Computed values

We ran r2SCAN-D4//ωB97X-D3(BJ) on the gas-phase dissociative ionization e⁻ + HfMeF3 → HfMeF2 + F⁺ + 2 e⁻ (remark: not checked against measurements) and found that its reaction threshold energy from thermochemistry at 0 K is 24.62 eV. When the gas-phase dissociation CoOBr2 → CoBr2 + O is calculated with r2SCAN-D4//ωB97X-D3(BJ) (remark: not checked against measurements), the bond cleavage energy at 0 K is 2.97 eV.